Task: estimate the r²SCAN result for vacancy-mediated Zr diffusion on the Hf sublattice in baddeleyite-type HfO2 (path: the lowest for long-range travel along one line, charge -4) (remark: a rival form or path lies close; not checked against measurements).
Answer: lowest eigenvalue of the saddle-point elastic dipole tensor relative to the orientation-averaged ground state (positive for lattice expansion) -17.5 eV, intermediate principal value of the saddle-point elastic dipole tensor relative to the orientation-averaged ground state (positive = expansive) 0.9 eV and ΔP_max, largest principal elastic dipole of the transition state after subtracting the orientation-averaged ground-state dipole (positive for dilatation of the crystal) 5.4 eV

Task: estimate the RPBE result for the Cu surface vacancy at the fcc Cu (110) surface (ideal cut) (remark: the same calculation in r2SCAN missed its lab check on pure metals' adatoms).
Answer: activation energy for migration along [-110] 0.53 eV, activation energy Q for diffusion in the [-110] direction, including formation and migration 0.80 eV, Em⊥, migration barrier perpendicular to the [-110] direction 0.78 eV and activation energy Q for diffusion across the [-110] direction, including formation and migration 1.05 eV

Q: What does HSE give for ZrO2:(Ba,Nb) in the polar Pca2₁ phase, on 3.12% and 6.25% of cation sites respectively (stress-free, one quasi-random Zr29Nb2BaO64 cell, single domain, axis 1 the long one and 3 along the polarization as counted from fluorite) (remark: not checked against measurements)?
A: The stiffness tensor element c11 is 292 GPa, the stiffness tensor element c22 is 370 GPa, the stiffness tensor element c33 is 359 GPa, the stiffness tensor element c23 is 121 GPa, the stiffness tensor element c13 is 79 GPa and the stiffness tensor element c12 is 112 GPa.

Task: estimate the transition-state theory on rev-vdW-DF2//r2SCAN+rVV10 result for the etch step (*O)3Si(CH3) + H(g) → (*O)3Si(CH2•) + H2(g) (H• taking H) on α-cristobalite SiO2(101) at a single-silanol coverage of 4.9 groups/nm² (1.63 nm² cell) (remark: r2SCAN+rVV10 missed its lab check on barriers; semilocal DFT tends to lower or remove radicals' barriers).
Answer: log10 of the reaction rate per free site in s⁻¹ from the gas phase at 1 Torr and 25 °C 4.1, log10 of the reaction rate per free site in s⁻¹ from the gas phase at 1 Torr and 250 °C 4.7 and log10 of the reaction rate per free site in s⁻¹ from the gas phase at 1 Torr and 600 °C 5.0